Computed values

N2H8ThW6S20Br8Cl6 (space group P-1) by HSE06+D3 => calculated smallest valence-to-conduction band separation at the same k-point 3.08 eV, bandgap calculated with spin–orbit coupling (SOC) 2.96 eV, ρ 4.43 g/cm^3, energy above the convex hull of competing phases 94 meV atom⁻¹
silver bismuth sulfide (space group P3_121) by DD-RSH-CAM with spin-orbit coupling => calculated DD-RSH-CAM minimum direct gap minus fundamental gap 0.47 eV
GaCH3Te (space group P3m1) by HSE06 => calculated smallest valence-to-conduction band separation at the same k-point 3.02 eV
KZr2O2N (space group P6_3/mmc) by r2SCAN => shear modulus G 81 GPa, Young's modulus 202 GPa
NaScSi2O6 (space group C2/c) by r2SCAN => magnetic moment 0.0 μB per atom
Ir3GaSb (space group P4/nmm) by r2SCAN => magnetic moment 0.0 μB per atom
Cs2K2MgIn2As4 (space group C2/m) by r2SCAN+rVV10 => shear modulus G 10 GPa, Young's modulus 27 GPa
HgGa2Se2 (space group R-3m) by r2SCAN+rVV10 => ρ 6.26 g/cm^3, energy above the convex hull of competing phases 47 meV atom⁻¹, cohesive energy (E_coh) 2.92 eV atom⁻¹